{"compound": "Sr6(O2)7", "space_group": "P-1", "method": "DFT-r2SCAN", "remark": "the magnetic order is undecided", "magnetic moment [μB per atom]": 0.00}
{"compound": "Ta2MoC2", "space_group": "P4/nmm", "method": "DFT-r2SCAN", "magnetic moment [μB per atom]": 0.00}
{"compound": "YPtCrO5", "space_group": "Pmn21", "method": "r2SCAN+U", "magnetic moment [μB per atom]": 0.00}
{"compound": "BaGa2GeTe5", "space_group": "I-4", "method": "DFT-r2SCAN", "magnetic moment [μB per atom]": 0.00}
{"compound": "CeThO4", "space_group": "P4/mmm", "method": "DFT-r2SCAN", "magnetic moment [μB per atom]": 0.00}
{"compound": "FeSc4SbO10", "space_group": "Pm", "method": "r2SCAN+U", "magnetic moment [μB per atom]": 0.00}
{"compound": "niobium dinitride", "space_group": "C2/m", "method": "DFT-r2SCAN", "magnetic moment [μB per atom]": 0.00}
{"compound": "Gd2SnO5", "space_group": "Cm", "method": "r2SCAN+rVV10", "remark": "the magnetic order is undecided", "magnetic moment [μB per atom]": 0.00}